solid Au(C12H27P)(C6H9) (C12H27P has SMILES CC(C)(C)P(C(C)(C)C)C(C)(C)C, C6H9 has SMILES [C-]#CC(C)(C)C), molecular crystal, Pna2₁ symmetry, Z = 4 per primitive cell by rev-vdW-DF2 (remark: this method missed its lab check on differences between like compounds; melting and decomposition are ignored; this method overstates metal-organics' vapor pressures, on average over tenfold; a very soft mode may overstate the entropy and pressure; this functional's sublimation energies depend on the pseudopotentials) → log10 of the vapor pressure in Pa (25 °C) -7.0, log10 of the vapor pressure in Pa (150 °C) 0.2, log10 of the vapor pressure in Pa (200 °C) 2.0, log10 of the vapor pressure in Pa (250 °C) 3.5, sublimation temperature at a vapor pressure of 1 Torr 476 K
solid Os(C9H12)(C6H10)(CO) (C9H12 has SMILES C1=CC2CC=CC(C1)C2, C6H10 has SMILES C=C(C)C(=C)C), molecular crystal, space group P-1, 2 formula units per primitive cell, hypothetical packing copied from the Ru analogue by PBE0-D4//rev-vdW-DF2 (remark: the same calculation in rev-vdW-DF2 missed its lab check on differences between like compounds; melting and decomposition are ignored; this method overstates metal-organics' vapor pressures, on average over tenfold) → log10 of the vapor pressure in Pa (25 °C) 0.1, log10 of the vapor pressure in Pa (75 °C) 2.4, log10 of the vapor pressure in Pa (125 °C) 4.1, log10 of the vapor pressure in Pa (175 °C) 5.4, sublimation temperature at a vapor pressure of 1 Torr 341 K